DFT results

We ran r2SCAN-D4/SMD//B3LYP-D4 on the aqueous cleavage of the Si-O bond of SiH2(OH)-OSiH3 (a cluster model of hydrogen silsesquioxane) by HF with H3O⁺ (3 further explicit waters, etchant at 1 mol/L, its parts already together, associative path) (remark: this method missed its lab check) and found that its ΔG of the reactant complex vs. separated reactants (25 °C) is 29.8 kJ/mol, its G_rel of the 1st TS (Si–F formation with 3-fold H transfer, 25 °C, separated reactants as reference) is 56.8 kJ/mol, its relative free energy ΔG of the adduct IM1 at 25 °C (separated reactants taken as zero) is 22.9 kJ/mol, its G(INT2, adduct) − G(separated reactants) at 25 °C is 45.4 kJ/mol, its Gibbs free energy change for forming the third intermediate (adduct) from the isolated reactants at 25 °C is 33.0 kJ/mol and its relative Gibbs energy of the post-reaction complex (25 °C, separated reactants as zero) is 17.9 kJ/mol.
We ran HSE on polar orthorhombic ZrO2 whose cation sites are 12.5% La and 6.25% Ti, with 3.12% of the O sites vacant to compensate (mechanically free, single Zr26La4Ti2O62 SQS, monodomain, long axis as 1, polarization as 3, sign of P taken from the fluorite reference) (remark: not checked against measurements; the polar phase is strongly distorted; functionals disagree widely) and found that its piezoelectric coefficient d33 is 6.4 pm/V and its d33,f piezo coefficient of a clamped thin film (c-axis direction) is 4.75 pm/V.
We ran r2SCAN+rVV10 on the reaction N-H* + WF6 → N-WF5* + HF at a full inhibitor layer of acetic acid (bound by AcOH + NH2* → C2H3O2* + NH3; 4.3 per nm²), less one molecule per cell, on a-Si3N4 with an areal density of 4.3 per nm² for NH2 and 4.3 per nm² for NH (supercell area of 1.16 nm²) (remark: one patch of a glass that a learned potential made; the slab has a lower form) and found that its reacting W-N distance at the transition state is 2.01 Å, its shorter of the two N-H distances involved in the reaction at the transition state is 1.42 Å, its longer forming-or-breaking N-H distance at the TS is 2.88 Å, its reacting W-F distance at the transition state is 2.26 Å and its reacting H-F distance at the transition state is 1.06 Å.
When a N interstitial in 3C-carborundum (charge state q = 0, spin S = 1/2) is calculated with HSE06 (partly with r2SCAN force constants) + T-matrix (remark: not checked against measurements; leaves out scattering by the defect's spin or reorientation; from a small supercell, whose images affect the defect strongly), the phonon frequency at the scattering resonance is 4.7 THz.
We ran rev-vdW-DF2 on gaseous Sc(C8H17N2)3 (C8H17N2 has SMILES CC[N-]C(C)=NC(C)(C)C) (from the crystal with space group P21/c, 4 formula units per primitive cell, hypothetical packing copied from the Gd analogue) and found that its magnitude of the molecular dipole is 0.76 D and its d_avg(Sc–N) is 2.211 Å.
When an isolated P⁰–Au⁰ atom pair (lowest-energy state found, with respect to the isolated atoms) is calculated with scalar-relativistic LDA (remark: not checked against measurements), the interaction energy at a separation of 1.2 Å is 47.56 eV, the interaction energy at a separation of 1.3 Å is 28.54 eV, the interaction energy at a separation of 1.4 Å is 16.38 eV, the interaction energy at a separation of 1.5 Å is 8.535 eV, the interaction energy at a separation of 1.6 Å is 3.497 eV and the interaction energy at a separation of 1.8 Å is -1.633 eV.
When the gas-phase ligand exchange Ru(EtCp)(dmpd) + Al(CH3)3 → Ru(dmpd)(CH3) + Al(EtCp)(CH3)2 (dmpd: 2,4-dimethylpentadienyl) is calculated with r2SCAN-D4//ωB97X-D3(BJ) (remark: not checked against measurements), the 298 K reaction enthalpy is 224.7 kJ/mol.
We ran rev-vdW-DF2 on TiCl adsorbed on Al-terminated Al3Ti(110) (remark: this method missed its lab check) and found that its reaction energy of formation from solid titanium, gaseous HCl and gaseous H2 is -1.54 eV.